First-principles data

When a Ga dangling bond back-bonded to three N atoms near the interface of SiO2 on the polar faces of Al0.25Ga0.75N (0.6 Å into the Al0.25Ga0.75N from interface 1, the metal face, (0001), of Al0.25Ga0.75N against SiO2, total charge 0, reaction: among the atoms of Ga-Cl + H2O, a step that breaks Al-Cl and forms Al-O) is calculated with RPBE (remark: one path at one site in one model; a more direct path may be much lower; may include a change elsewhere in the stack; not checked against measurements), the transition state (TS) energy with the non-interacting neutral passivated defect and H2O gas molecule as the reference is 1.19 eV.

When an unsaturated As bond with As, Ga and In back-bonds, one each, near the interface of Al2O3 on As-terminated In0.5Ga0.5As(001) (1.4 Å into the In0.5Ga0.5As from interface 2, the lower As-terminated (001) face of In0.5Ga0.5As against Al2O3, total charge 0, reaction: As-H + H2O → As-OH + H2) is calculated with r2SCAN+rVV10 (remark: one path at one site in one model; an end point may not be fully relaxed; may include a change elsewhere in the stack; more than one step, with one saddle converged; not checked against measurements), the transition state (TS) energy with the non-interacting neutral passivated defect and H2O gas molecule as the reference is 0.67 eV.

When a Ge dangling bond (backed by two O and one Ge) near the interface of GeO2 on Ge(001) (model 2) (1.1 Å into the amorphous GeO2 from interface 1, total charge 0, reaction: Ge-H + H2O → Ge-OH + H2) is calculated with HSE06 hybrid DFT (remark: one path at one site in one model; an end point may not be fully relaxed; more than one step, with one saddle converged; not checked against measurements), the transition state (TS) energy with the non-interacting neutral passivated defect and H2O gas molecule as the reference is 1.46 eV.

When an unsaturated bond on a Si atom bonded to three O atoms, close to the interface of SiO2 on Si(110) (4.3 Å into the amorphous SiO2 from interface 2, total charge 0, reaction: Si-H + H2O → Si-OH + H2) is calculated with HISS (remark: one path at one site in one model; may include a change elsewhere in the stack; not checked against measurements), the transition state (TS) energy with the non-interacting neutral passivated defect and H2O gas molecule as the reference is 1.52 eV and the final-state energy EFS measured from the neutral passivated site and gas-phase H2O at infinite separation is -0.78 eV.